Relaxed structures from a DFT study of the reaction Si-N + HCl → Si-Cl + H-N of one molecule with one Si-N bond in amorphous Hf2Si2O5N2

They can include metastable forms, forms that only their symmetry keeps from distorting, and reference structures, such as a clean host or a free molecule. Many lattices were held, and may come from another functional. Learned potentials proposed many of the starting structures, and made any amorphous part.

A cell of the film with the gas or its products, at a minimum along the reaction's path (1 Cl, 1 H, 20 Hf, 20 N, 50 O and 20 Si atoms), relaxed in r2SCAN+rVV10:
112
Lattice="11.173 -0.1768 -0.0694 -0.1798 10.9036 -0.0753 -0.0705 -0.0753 11.4822" pbc="T T T"
O 7.752 0.847 0.114
O 3.374 8.669 0.28
H 1.013 1.609 0.357
O 4.877 4.981 0.461
O 9.654 6.108 0.476
N 5.792 7.509 0.566
Hf 9.836 8.247 0.694
O 0.742 4.621 0.947
O 4.108 0.268 0.962
N 6.64 3.276 1.037
Hf 3.839 6.678 1.095
O 10.339 10.13 1.114
Si 7.502 1.89 1.373
O 6.93 9.822 1.518
O 1.367 1.409 1.721
Si 6.734 8.181 1.773
O 8.992 2.124 2.018
O 0.082 7.586 2.038
O 8.29 7.684 2.017
Si 0.377 0.158 2.213
O 3.227 4.926 2.194
Hf 1.905 3.487 2.327
Hf 10.535 5.438 2.326
Hf 5.078 3.905 2.44
O 3.639 2.391 2.495
O 6.577 1.28 2.584
Hf 3.239 0.414 2.748
O 5.839 5.689 2.899
N 3.231 7.534 2.907
N 1.303 10.078 2.921
O 8.774 5.151 3.043
N 11.061 3.548 3.176
Si 9.987 2.259 3.262
O 10.781 0.763 3.397
N 6.231 8.24 3.416
Hf 1.366 8.027 3.609
N 4.34 9.969 3.634
Hf 6.387 10.6 3.621
Si 4.523 8.212 3.731
Hf 7.435 6.369 3.811
O 5.422 3.578 4.395
O 2.207 3.663 4.352
O 8.304 -0.122 4.527
N 0.147 6.355 4.541
O 10.78 8.722 4.626
O 9.366 2.323 4.771
N 2.714 0.848 4.855
Hf 0.642 10.698 5.003
O 8.788 7.015 5.275
O 4.368 7.872 5.339
Si 2.34 2.385 5.377
Hf 0.141 4.265 5.357
Si 10.368 7.362 5.426
O 2.01 9.189 5.383
O 5.711 0.71 5.512
Si 9.02 0.874 5.581
Hf 3.827 10.117 5.647
Si 5.688 4.377 5.741
N 6.788 5.696 5.765
O 0.796 2.386 5.9
N 10.356 0.074 6.201
O 4.357 5.314 6.311
O 3.269 2.919 6.588
O 1.728 5.096 6.608
O 7.974 1.412 6.675
Si 6.362 1.531 6.808
O 5.489 9.332 6.817
N 5.925 3.217 6.988
Si 3.163 4.461 7.023
N 10.183 4.673 6.962
Hf 5.574 7.267 6.963
Hf 8.44 5.911 7.173
N 10.334 7.397 7.203
O 3.585 -0.007 7.555
Si 10.722 0.329 7.812
O 7.561 7.766 7.88
Hf 0.609 6.145 7.954
O 1.163 0.242 8.103
O 6.062 0.834 8.241
O 10.355 1.826 8.192
O 7.982 4.03 8.343
Si 6.339 4.034 8.444
O 6.155 5.692 8.389
O 1.899 7.534 8.519
O 3.316 4.531 8.615
Hf 4.965 10.061 8.6
O 9.713 10.213 8.664
Si 2.607 0.444 8.804
Hf 9.974 3.559 8.82
O 4.961 7.891 8.842
Hf 9.368 8.346 8.869
O 3.141 1.909 9.227
O 8.989 6.226 9.412
N 0.436 4.919 9.572
Si 3.652 3.364 9.722
N 5.426 3.486 9.825
N 2.962 10.161 9.84
Hf 6.432 7.396 10.163
Hf 1.799 8.181 10.324
O 10.903 8.144 10.401
N 5.583 9.875 10.591
Cl 0.272 1.575 10.663
O 9.177 3.752 10.674
N 8.059 8.766 10.738
Si 8.804 5.29 10.766
O 2.621 3.715 10.948
O 7.145 5.394 10.894
Si 1.428 4.924 10.97
N 2.204 6.405 11.226
Si 3.975 9.993 11.244
Si 6.054 4.16 11.28
Si 7.079 10.111 11.363

A cell of the film after the reaction (1 Cl, 1 H, 20 Hf, 20 N, 50 O and 20 Si atoms), relaxed in r2SCAN+rVV10:
112
Lattice="11.173 -0.1768 -0.0694 -0.1798 10.9036 -0.0753 -0.0705 -0.0753 11.4822" pbc="T T T"
Si 7.147 10.194 -0.102
O 7.736 0.855 0.115
O 3.38 8.593 0.263
O 4.883 4.989 0.464
O 9.634 6.122 0.491
N 5.772 7.53 0.576
Hf 9.807 8.275 0.741
O 0.72 4.566 0.914
N 6.652 3.3 1.034
O 4.154 0.14 1.069
Hf 3.835 6.642 1.147
O 10.324 10.156 1.131
Si 7.496 1.907 1.373
O 6.895 9.84 1.529
O 1.382 1.425 1.804
Si 6.693 8.201 1.798
O 8.989 2.132 2
O 0.069 7.603 2.046
O 8.25 7.704 2.046
Si 0.371 0.196 2.223
O 3.219 4.898 2.191
Hf 1.874 3.443 2.289
Hf 10.53 5.446 2.315
Hf 5.074 3.902 2.438
O 3.659 2.385 2.501
O 6.559 1.313 2.583
Hf 3.187 0.441 2.796
O 5.824 5.717 2.879
N 3.22 7.544 2.945
N 1.267 10.089 2.955
O 8.775 5.185 3.058
Si 9.978 2.273 3.248
N 11.049 3.565 3.158
O 10.744 0.774 3.416
N 6.189 8.271 3.441
Hf 1.35 8.061 3.633
Hf 6.322 10.641 3.634
N 4.292 9.998 3.711
Hf 7.414 6.394 3.809
Si 4.486 8.253 3.784
O 2.173 3.647 4.326
O 5.441 3.627 4.395
O 8.23 -0.063 4.537
N 0.131 6.383 4.543
O 9.336 2.38 4.744
O 10.747 8.752 4.652
N 2.676 0.853 4.918
Hf 0.589 10.719 5.068
Hf 0.122 4.291 5.332
O 8.774 7.04 5.275
Si 2.298 2.406 5.388
Si 10.354 7.38 5.431
O 4.334 7.937 5.405
O 1.975 9.198 5.413
O 5.638 0.788 5.536
Si 8.962 0.948 5.564
Si 5.661 4.449 5.736
Hf 3.754 10.165 5.714
N 6.76 5.764 5.782
O 0.757 2.429 5.92
N 10.265 0.133 6.2
O 4.321 5.371 6.284
O 7.93 1.544 6.637
O 3.253 2.957 6.565
O 1.713 5.123 6.595
Si 6.323 1.638 6.784
O 5.567 9.403 6.815
N 10.164 4.686 6.943
N 5.876 3.306 6.993
Si 3.153 4.494 7.009
Hf 5.564 7.319 6.98
Hf 8.45 5.951 7.159
N 10.317 7.399 7.207
O 3.342 10.715 7.694
O 1.181 0.29 7.809
Si 10.707 0.362 7.795
O 7.554 7.782 7.936
Hf 0.592 6.14 7.95
O 6.08 0.941 8.232
O 10.292 1.816 8.285
O 7.948 4.102 8.327
Si 6.311 4.106 8.446
O 6.078 5.756 8.428
O 3.327 4.552 8.599
O 1.859 7.533 8.574
Hf 5.057 10.154 8.559
O 9.804 10.178 8.66
Hf 9.937 3.584 8.795
O 4.923 7.973 8.84
Si 2.42 0.54 8.901
Hf 9.373 8.342 8.904
O 3.323 1.898 9.107
O 9.049 6.208 9.399
N 0.444 4.88 9.549
Si 3.687 3.365 9.684
N 5.446 3.519 9.827
N 2.724 10.239 10.088
Hf 6.388 7.423 10.162
Cl 0.867 1.211 10.445
Hf 1.736 8.088 10.4
O 10.863 8.117 10.457
N 5.58 9.887 10.581
O 9.175 3.761 10.664
N 8.043 8.779 10.75
Si 8.812 5.305 10.763
H 2.138 10.688 10.827
O 2.642 3.679 10.905
O 7.152 5.429 10.884
Si 1.429 4.862 10.953
Si 6.068 4.186 11.279
N 2.193 6.338 11.272
Si 4.036 9.907 11.317

A cell of the film with the gas or its products, at a minimum along the reaction's path (1 Cl, 1 H, 20 Hf, 20 N, 50 O and 20 Si atoms), relaxed in r2SCAN+rVV10:
112
Lattice="11.173 -0.1768 -0.0694 -0.1798 10.9036 -0.0753 -0.0705 -0.0753 11.4822" pbc="T T T"
Si 7.078 10.17 -0.012
O 7.583 0.824 0.346
O 3.322 8.68 0.285
O 4.808 5.011 0.458
O 9.596 6.171 0.507
N 5.741 7.516 0.598
Hf 9.78 8.3 0.734
O 0.658 4.66 0.937
O 4.119 0.263 0.969
N 6.542 3.293 1.093
Hf 3.765 6.696 1.106
O 10.287 10.198 1.083
Si 7.384 1.927 1.526
O 1.317 1.454 1.641
O 6.822 9.802 1.61
Si 6.659 8.159 1.843
O 8.896 2.192 2.083
O 0.023 7.634 2.076
O 8.231 7.704 2.073
Si 0.349 0.238 2.156
O 3.144 4.94 2.172
Hf 1.819 3.467 2.259
Hf 10.489 5.483 2.335
O 3.585 2.403 2.488
Hf 4.977 3.945 2.473
Hf 3.187 0.435 2.725
O 6.488 1.334 2.751
O 5.799 5.707 2.911
N 3.162 7.554 2.924
N 1.234 10.129 2.91
O 8.742 5.17 3.079
N 11.025 3.589 3.165
Si 9.949 2.306 3.274
O 10.737 0.812 3.375
N 6.165 8.221 3.491
Hf 1.307 8.09 3.635
N 4.292 9.981 3.646
Hf 6.344 10.602 3.711
Si 4.451 8.222 3.766
Hf 7.389 6.371 3.852
O 2.168 3.685 4.308
O 5.341 3.628 4.43
O 8.284 -0.079 4.597
N 0.097 6.407 4.581
O 10.704 8.795 4.686
N 2.675 0.872 4.842
O 9.363 2.387 4.795
Hf 0.57 10.786 4.997
Si 2.313 2.422 5.337
Hf 0.096 4.29 5.35
O 8.734 7.048 5.306
O 4.252 7.9 5.378
O 1.928 9.256 5.384
O 5.655 0.747 5.527
Si 10.313 7.411 5.456
Si 8.986 0.956 5.625
Hf 3.751 10.145 5.642
Si 5.615 4.428 5.772
N 6.724 5.739 5.817
O 0.764 2.398 5.85
N 10.328 0.227 6.307
O 4.281 5.355 6.338
O 7.902 1.558 6.645
O 3.217 2.939 6.577
O 1.665 5.089 6.628
Si 6.284 1.601 6.801
O 5.471 9.35 6.796
N 5.844 3.277 7.025
Si 3.105 4.47 7.045
N 10.118 4.65 6.977
Hf 5.502 7.291 6.977
Hf 8.411 5.959 7.207
N 10.263 7.407 7.238
O 3.629 0.044 7.552
Si 10.843 0.396 7.894
O 7.505 7.813 7.94
Hf 0.535 6.143 7.963
O 1.237 0.109 8.081
O 5.99 0.877 8.221
O 7.907 4.134 8.375
O 10.896 1.875 8.515
Si 6.262 4.106 8.473
O 6.024 5.746 8.458
O 1.834 7.529 8.52
O 3.271 4.522 8.637
Hf 4.967 10.062 8.592
O 9.838 10.241 8.721
Si 2.642 0.433 8.796
Hf 9.914 3.508 8.822
O 4.898 7.928 8.851
Hf 9.333 8.398 8.916
O 3.063 1.913 9.27
O 8.924 6.307 9.449
Cl 8.402 1.386 9.482
N 0.349 4.925 9.575
H 7.248 1.873 9.785
Si 3.591 3.367 9.758
N 2.976 10.158 9.832
N 5.389 3.48 9.862
Hf 6.375 7.434 10.184
Hf 1.752 8.196 10.319
O 10.861 8.165 10.441
N 5.57 9.852 10.6
O 9.207 3.831 10.702
Si 8.775 5.347 10.782
N 8.027 8.808 10.799
O 7.109 5.4 10.925
O 2.529 3.719 10.962
Si 1.349 4.948 10.965
N 2.144 6.421 11.216
Si 3.956 9.986 11.249
Si 6.004 4.188 11.323

A cell of the film with the gas or its products, at a minimum along the reaction's path (1 Cl, 1 H, 20 Hf, 20 N, 50 O and 20 Si atoms), relaxed in r2SCAN+rVV10:
112
Lattice="11.173 -0.1768 -0.0694 -0.1798 10.9036 -0.0753 -0.0705 -0.0753 11.4822" pbc="T T T"
Si 7.051 10.141 -0.062
O 7.765 0.815 0.331
O 3.355 8.695 0.255
O 4.807 4.998 0.459
O 9.585 6.176 0.522
N 5.789 7.526 0.508
Hf 9.788 8.309 0.713
O 0.656 4.689 0.944
O 3.987 0.308 0.964
N 6.498 3.233 1.071
Hf 3.791 6.717 1.067
O 10.291 10.207 1.077
Si 7.4 1.94 1.553
O 6.827 9.823 1.562
O 1.288 1.483 1.668
Si 6.667 8.168 1.781
O 8.239 7.736 2.05
O 8.899 2.241 2.088
O 0.019 7.66 2.061
Si 0.334 0.252 2.17
O 3.14 4.961 2.163
Hf 1.812 3.485 2.262
Hf 10.493 5.503 2.347
O 3.577 2.422 2.51
Hf 4.955 3.967 2.463
O 6.506 1.273 2.709
Hf 3.165 0.452 2.755
O 5.803 5.726 2.882
N 3.157 7.564 2.887
N 1.217 10.147 2.928
O 8.734 5.189 3.066
N 11.022 3.605 3.173
Si 9.954 2.32 3.288
O 10.711 0.815 3.386
N 6.157 8.237 3.43
Hf 1.311 8.109 3.623
N 4.279 9.983 3.633
Si 4.444 8.226 3.733
Hf 6.342 10.566 3.707
Hf 7.386 6.395 3.83
O 2.166 3.693 4.311
O 5.357 3.645 4.413
O 8.279 -0.092 4.588
N 0.094 6.421 4.561
O 10.703 8.807 4.696
O 9.339 2.391 4.793
N 2.667 0.871 4.866
Hf 0.564 10.79 5.031
Si 2.307 2.426 5.338
O 8.739 7.06 5.284
O 4.277 7.889 5.344
Hf 0.103 4.303 5.352
Si 10.316 7.417 5.449
O 1.932 9.243 5.379
O 5.647 0.739 5.486
Si 8.97 0.953 5.616
Hf 3.756 10.129 5.642
O 0.754 2.402 5.84
Si 5.627 4.437 5.761
N 6.729 5.754 5.8
N 10.303 0.239 6.32
O 4.292 5.362 6.332
O 7.878 1.55 6.624
O 3.221 2.95 6.567
O 1.671 5.109 6.6
Si 6.262 1.594 6.77
O 5.445 9.339 6.798
N 5.856 3.278 7.004
Si 3.105 4.482 7.026
N 10.13 4.66 6.971
Hf 5.509 7.294 6.975
Hf 8.412 5.964 7.182
N 10.266 7.404 7.238
O 3.596 0.015 7.542
Si 10.818 0.428 7.909
O 7.513 7.802 7.885
O 1.209 0.099 8.03
Hf 0.549 6.149 7.955
O 5.922 0.864 8.159
O 7.919 4.184 8.351
O 10.962 1.912 8.504
Si 6.271 4.071 8.47
O 6.016 5.724 8.457
O 1.859 7.536 8.507
O 3.226 4.536 8.62
Hf 4.946 10.072 8.608
O 9.841 10.264 8.748
Si 2.603 0.43 8.768
Hf 9.905 3.494 8.819
O 5.001 7.941 8.893
Hf 9.341 8.427 8.898
O 3.013 1.917 9.236
Cl 8.259 1.548 9.366
O 8.77 6.38 9.526
N 0.321 4.974 9.583
Si 3.55 3.368 9.727
N 5.333 3.48 9.833
N 2.926 10.164 9.822
Hf 6.5 7.281 10.105
Hf 1.761 8.207 10.304
O 10.856 8.16 10.415
N 5.518 10.081 10.614
O 9.256 3.835 10.716
N 8.013 8.829 10.745
H 8.087 1.24 10.821
Si 8.771 5.328 10.81
O 2.501 3.728 10.942
O 7.102 5.303 10.937
Si 1.337 4.971 10.966
N 2.156 6.434 11.21
Si 3.916 10.051 11.241
Si 5.961 4.125 11.298

A cell of the film after the reaction (1 Cl, 1 H, 20 Hf, 20 N, 50 O and 20 Si atoms), relaxed in r2SCAN+rVV10:
112
Lattice="11.173 -0.1768 -0.0694 -0.1798 10.9036 -0.0753 -0.0705 -0.0753 11.4822" pbc="T T T"
Si 7.096 10.188 -0.09
O 7.833 0.779 0.299
O 3.42 8.681 0.329
O 4.809 4.931 0.381
N 5.843 7.433 0.487
O 9.586 6.18 0.586
Hf 9.774 8.332 0.712
O 4.077 0.321 1.018
O 0.643 4.739 0.983
N 6.483 3.123 1.114
Hf 3.857 6.668 1.079
O 10.315 10.212 1.083
Si 7.505 1.853 1.494
O 6.788 9.79 1.528
O 1.292 1.53 1.616
Si 6.681 8.15 1.744
O 8.991 2.276 2.035
O 0.059 7.678 2.012
Si 0.369 0.289 2.136
O 8.257 7.75 2.056
O 3.183 4.921 2.151
Hf 1.82 3.48 2.269
Hf 10.52 5.526 2.374
O 3.583 2.409 2.539
Hf 4.991 3.912 2.497
Hf 3.223 0.439 2.793
O 6.695 1.23 2.761
O 5.814 5.694 2.824
N 3.204 7.525 2.888
N 1.28 10.182 2.866
O 8.75 5.176 3.057
N 11.034 3.611 3.247
Si 9.944 2.319 3.324
O 10.769 0.829 3.386
N 6.166 8.197 3.396
Hf 1.367 8.135 3.543
N 4.304 9.955 3.671
Hf 6.388 10.505 3.692
Hf 7.389 6.376 3.787
Si 4.473 8.193 3.751
O 2.24 3.692 4.329
O 5.416 3.63 4.444
N 0.184 6.494 4.516
O 10.732 8.863 4.57
O 8.117 10.583 4.596
O 9.202 2.223 4.766
N 2.696 0.882 4.902
Hf 0.603 10.791 4.974
O 8.821 7.115 5.143
Hf 0.317 4.421 5.329
O 1.953 9.233 5.337
Si 2.358 2.439 5.393
Si 10.388 7.502 5.374
O 4.331 7.829 5.356
O 5.681 0.675 5.507
Si 8.982 0.796 5.626
Hf 3.781 10.107 5.682
Si 5.757 4.372 5.806
N 6.811 5.735 5.78
O 0.825 2.504 5.945
N 10.409 0.208 6.303
O 4.455 5.317 6.437
O 3.32 2.972 6.592
O 1.863 5.244 6.593
O 7.932 1.256 6.76
Si 6.32 1.468 6.813
N 10.336 4.779 6.882
O 5.404 9.281 6.855
N 6.044 3.186 7.01
Hf 8.572 6.057 6.982
Hf 5.558 7.229 7.005
Si 3.212 4.494 7.085
N 10.326 7.511 7.171
O 3.217 10.78 7.522
Hf 0.667 6.285 7.903
O 7.524 7.679 7.854
Si 10.671 0.384 7.957
O 8.139 4.398 8.083
O 5.781 0.782 8.172
O 0.991 0.003 8.436
O 10.681 1.88 8.529
Si 6.573 3.913 8.483
O 1.941 7.658 8.564
Hf 9.996 3.648 8.727
O 3.223 4.518 8.687
O 6.013 5.493 8.657
Hf 4.849 9.966 8.666
O 9.439 10.338 8.671
Si 2.491 0.347 8.876
O 5.054 7.838 8.918
Hf 9.315 8.443 8.938
O 2.862 1.879 9.243
Cl 7.679 2.275 9.495
N 0.409 5.104 9.524
O 8.743 6.435 9.648
Si 3.381 3.316 9.771
H 5.433 2.222 9.884
N 5.179 3.219 9.92
N 2.931 10.155 9.936
Hf 6.56 7.126 10.105
Hf 1.779 8.236 10.389
O 10.858 8.225 10.39
N 5.532 10.086 10.608
O 9.484 3.913 10.663
N 8.018 8.809 10.744
Si 8.824 5.318 10.862
O 2.375 3.705 10.988
Si 1.308 5.031 10.992
O 7.161 5.118 10.955
Si 5.971 4.002 11.337
N 2.187 6.445 11.251
Si 3.975 10.039 11.315

A cell of the film after the reaction (1 Cl, 1 H, 20 Hf, 20 N, 50 O and 20 Si atoms), relaxed in r2SCAN+rVV10:
112
Lattice="11.173 -0.1768 -0.0694 -0.1798 10.9036 -0.0753 -0.0705 -0.0753 11.4822" pbc="T T T"
Si 7.087 10.242 -0.088
O 7.655 0.918 0.162
O 4.892 4.969 0.171
O 3.371 8.547 0.238
O 9.736 6.207 0.425
N 5.766 7.556 0.601
Hf 9.785 8.343 0.69
O 0.529 4.758 1.064
Hf 3.854 6.608 1.07
O 10.29 10.235 1.085
O 4.164 -0.022 1.215
N 6.667 3.363 1.183
Si 7.502 1.945 1.463
O 6.907 9.869 1.554
O 1.303 1.5 1.655
Si 6.71 8.23 1.796
O 9.028 2.157 2.015
O 8.264 7.716 2.02
O 3.208 4.852 2.056
O 0.023 7.693 2.051
Si 0.344 0.276 2.166
Hf 1.798 3.466 2.264
Hf 10.463 5.55 2.382
O 3.587 2.38 2.516
Hf 5.027 3.884 2.467
O 6.61 1.32 2.691
Hf 3.175 0.439 2.837
O 5.727 5.728 2.8
N 3.228 7.534 2.881
N 1.244 10.159 2.892
O 8.677 5.17 2.993
Si 9.934 2.317 3.334
N 11.005 3.622 3.274
O 10.768 0.83 3.423
N 6.196 8.259 3.435
Hf 1.375 8.117 3.553
N 4.292 9.974 3.744
Hf 6.33 10.611 3.692
Hf 7.333 6.361 3.786
Si 4.487 8.214 3.765
O 2.23 3.664 4.325
O 5.338 3.679 4.439
N 0.212 6.487 4.537
O 10.682 8.834 4.569
O 8.036 10.66 4.621
O 9.153 2.257 4.754
N 2.631 0.859 4.935
Hf 0.544 10.748 4.994
O 8.817 7.01 5.152
Hf 0.339 4.432 5.343
Si 2.331 2.427 5.422
Si 10.365 7.465 5.373
O 4.346 7.831 5.369
O 1.921 9.2 5.363
O 5.649 0.746 5.564
Si 8.928 0.86 5.644
Hf 3.724 10.113 5.714
Si 5.672 4.413 5.81
N 6.752 5.751 5.766
O 0.81 2.536 5.998
N 10.353 0.238 6.29
O 3.338 2.909 6.599
O 4.406 5.304 6.585
O 7.923 1.356 6.81
O 1.873 5.114 6.797
Si 6.302 1.539 6.863
N 10.335 4.803 6.869
O 5.335 9.367 6.888
N 5.993 3.247 7.022
Hf 8.51 6.033 7.048
Hf 5.567 7.295 7.026
N 10.319 7.524 7.147
Si 3.244 4.368 7.262
O 3.338 -0.068 7.648
O 7.541 7.818 7.744
Hf 0.628 6.291 7.911
Si 10.559 0.318 7.956
O 8.197 4.175 7.971
O 5.866 0.871 8.279
O 0.642 10.632 8.311
Si 6.609 4.095 8.389
O 6.223 5.696 8.514
O 10.582 1.784 8.604
O 1.946 7.619 8.557
O 9.242 10.346 8.621
Hf 10.051 3.623 8.675
Hf 4.81 10.074 8.677
Hf 9.292 8.44 8.841
Si 2.283 0.219 8.869
O 3.37 4.169 8.87
O 4.973 7.901 8.906
O 2.167 1.818 9.094
O 8.89 6.374 9.377
N 0.329 5.125 9.553
H 6.405 2.345 9.871
Si 2.912 2.99 9.907
N 6.407 3.36 9.861
N 2.859 10.16 9.98
Hf 6.442 7.38 10.234
Hf 1.728 8.176 10.382
O 10.827 8.254 10.368
O 9.225 3.87 10.494
N 5.522 9.931 10.622
Si 8.875 5.405 10.714
N 8.004 8.823 10.759
Cl 4.268 1.967 10.969
O 1.996 3.606 11.075
Si 1.15 5.05 11.054
O 7.261 5.53 11.077
Si 6.241 4.204 11.322
N 2.107 6.394 11.289
Si 3.947 9.909 11.33

A cell of the film with the gas or its products, at a minimum along the reaction's path (1 Cl, 1 H, 20 Hf, 20 N, 50 O and 20 Si atoms), relaxed in r2SCAN+rVV10:
112
Lattice="11.173 -0.1768 -0.0694 -0.1798 10.9036 -0.0753 -0.0705 -0.0753 11.4822" pbc="T T T"
Si 7.152 10.206 -0.097
O 7.705 0.877 0.129
O 3.359 8.648 0.291
O 9.695 6.178 0.402
O 4.84 4.987 0.491
N 5.765 7.523 0.605
Hf 9.83 8.275 0.674
O 0.676 4.624 0.922
O 4.188 0.221 1.006
O 10.414 10.16 0.98
N 6.601 3.284 1.095
Hf 3.801 6.684 1.113
Si 7.461 1.892 1.416
O 6.866 9.876 1.538
O 1.391 1.421 1.624
Si 6.714 8.234 1.784
O 0.097 7.621 2.026
O 8.288 7.825 2.007
Si 0.449 0.168 2.096
O 8.968 2.036 2.055
O 3.136 4.928 2.185
Hf 1.829 3.439 2.264
Hf 10.565 5.482 2.285
O 3.611 2.402 2.489
Hf 4.979 3.958 2.485
Hf 3.234 0.437 2.738
O 6.568 1.29 2.659
O 8.743 5.425 2.765
O 5.777 5.733 2.903
N 3.22 7.555 2.923
N 1.324 10.078 2.881
N 10.975 3.553 3.155
O 10.818 0.697 3.318
Si 10.019 2.178 3.254
N 6.214 8.265 3.44
Hf 1.349 8.047 3.604
N 4.339 10.007 3.675
Hf 6.383 10.613 3.693
Hf 7.37 6.413 3.814
Si 4.498 8.248 3.754
Cl 7.78 3.725 4.225
O 2.088 3.617 4.32
O 4.977 3.78 4.495
N 0.124 6.357 4.537
O 10.722 8.735 4.623
O 8.116 10.724 4.601
O 9.63 2.125 4.847
N 2.666 0.863 4.871
Hf 0.588 10.716 4.977
H 7.563 3.065 5.328
Hf 0.089 4.222 5.35
O 8.759 6.945 5.273
Si 2.317 2.408 5.402
Si 10.334 7.351 5.408
O 4.297 7.928 5.361
O 1.948 9.232 5.389
O 5.7 0.783 5.533
Si 9.066 0.806 5.699
Hf 3.76 10.156 5.666
Si 5.494 4.521 5.801
N 6.613 5.845 5.816
O 0.808 2.405 6.022
N 10.401 0.07 6.393
O 4.227 5.435 6.491
O 7.968 1.571 6.636
O 3.249 2.977 6.602
O 1.635 5.088 6.636
Si 6.326 1.606 6.827
O 5.441 9.393 6.822
N 10.1 4.665 6.947
N 5.876 3.302 6.984
Hf 5.481 7.322 6.996
Si 3.057 4.486 7.112
Hf 8.352 5.948 7.184
N 10.274 7.42 7.19
O 3.537 0.042 7.588
O 7.509 7.812 7.9
Si 10.725 0.322 8.026
Hf 0.523 6.165 7.953
O 6.069 0.892 8.253
O 1.11 0.128 8.446
O 7.918 4.037 8.359
O 6.123 5.74 8.45
Si 6.281 4.082 8.479
O 1.879 7.503 8.499
O 10.528 1.802 8.592
Hf 4.961 10.107 8.615
O 3.215 4.513 8.699
Hf 9.919 3.578 8.811
O 9.568 10.255 8.784
Si 2.615 0.427 8.895
O 4.903 7.944 8.879
Hf 9.326 8.358 8.873
O 3.092 1.904 9.321
O 8.936 6.234 9.386
N 0.376 4.922 9.568
Si 3.606 3.365 9.799
N 5.382 3.512 9.864
N 3.023 10.147 9.877
Hf 6.388 7.448 10.193
O 10.902 8.147 10.345
Hf 1.796 8.178 10.299
N 5.61 9.839 10.59
O 9.161 3.78 10.678
Si 8.784 5.322 10.764
N 8.051 8.775 10.77
O 7.128 5.41 10.94
O 2.546 3.7 11.008
Si 1.374 4.937 10.963
N 2.17 6.407 11.219
Si 6.038 4.174 11.328
Si 4.012 9.951 11.279

A cell of the film with the gas or its products, at a minimum along the reaction's path (1 Cl, 1 H, 20 Hf, 20 N, 50 O and 20 Si atoms), relaxed in r2SCAN+rVV10:
112
Lattice="11.173 -0.1768 -0.0694 -0.1798 10.9036 -0.0753 -0.0705 -0.0753 11.4822" pbc="T T T"
Si 7.169 10.171 -0.103
O 7.774 0.827 0.115
O 3.376 8.63 0.297
O 9.692 6.157 0.403
O 4.825 4.928 0.467
N 5.782 7.502 0.559
Hf 9.833 8.269 0.688
O 0.679 4.607 0.895
O 4.137 0.217 1.006
N 6.59 3.22 1.034
O 10.378 10.16 1.045
Hf 3.834 6.654 1.121
Si 7.462 1.85 1.382
O 6.932 9.794 1.525
O 1.396 1.415 1.632
Si 6.728 8.153 1.782
O 0.12 7.63 2.002
O 8.293 7.706 1.997
Si 0.427 0.194 2.132
O 8.937 2.061 2.071
O 3.132 4.924 2.171
Hf 1.854 3.432 2.254
Hf 10.606 5.475 2.266
O 6.524 1.166 2.538
O 3.648 2.402 2.515
Hf 5.033 3.96 2.499
Hf 3.243 0.446 2.755
O 8.828 5.302 2.846
O 5.768 5.807 2.753
N 3.239 7.552 2.92
N 1.31 10.097 2.905
N 11.016 3.565 3.118
Si 9.999 2.245 3.245
O 10.811 0.762 3.354
N 6.241 8.235 3.439
Hf 1.373 8.04 3.592
Hf 6.42 10.55 3.633
Si 4.526 8.233 3.749
N 4.351 9.995 3.669
Hf 7.401 6.263 3.775
Cl 7.188 3.531 4.123
O 2.033 3.548 4.32
O 4.579 4.109 4.478
N 0.16 6.367 4.523
O 8.327 -0.04 4.592
O 10.721 8.736 4.613
O 9.584 2.317 4.844
N 2.661 0.86 4.925
Hf 0.606 10.683 4.966
O 8.777 6.94 5.227
Hf 0.115 4.217 5.319
Si 10.35 7.344 5.379
O 4.333 7.917 5.362
O 1.966 9.193 5.378
O 5.701 0.747 5.497
Si 2.336 2.414 5.462
Si 9.087 0.917 5.647
Si 5.486 4.602 5.667
Hf 3.772 10.13 5.662
N 6.653 5.857 5.8
O 0.874 2.519 6.183
N 10.435 0.184 6.322
O 3.369 3.015 6.588
H 7.067 3.465 6.615
O 1.699 5.144 6.584
O 4.328 5.459 6.62
O 7.99 1.497 6.701
Si 6.36 1.487 6.785
O 5.458 9.412 6.831
N 6.071 3.329 6.866
N 10.12 4.673 6.938
Hf 5.534 7.346 6.991
Si 3.093 4.521 7.104
Hf 8.418 5.982 7.146
N 10.284 7.41 7.169
O 3.519 -0.007 7.587
Hf 0.561 6.173 7.918
O 7.537 7.821 7.873
Si 10.724 0.347 7.977
O 5.991 0.921 8.235
O 7.927 4.033 8.348
O 1.092 0.1 8.42
Si 6.304 4.133 8.514
O 6.153 5.767 8.477
O 1.879 7.523 8.511
O 10.536 1.792 8.628
Hf 4.943 10.09 8.636
O 3.166 4.499 8.699
O 9.544 10.247 8.667
Hf 9.959 3.585 8.796
Si 2.594 0.394 8.885
O 4.932 7.949 8.873
Hf 9.342 8.363 8.881
O 3.073 1.879 9.29
O 8.924 6.236 9.385
N 0.396 4.939 9.544
Si 3.572 3.341 9.775
N 5.359 3.502 9.808
N 3.012 10.131 9.883
Hf 6.42 7.404 10.169
Hf 1.8 8.161 10.326
O 10.901 8.165 10.364
N 5.604 9.874 10.604
O 9.186 3.769 10.651
N 8.066 8.755 10.741
Si 8.791 5.304 10.756
O 7.128 5.358 10.92
O 2.533 3.666 10.997
Si 1.385 4.927 10.951
N 2.197 6.386 11.217
Si 6.023 4.128 11.302
Si 4.005 9.946 11.288
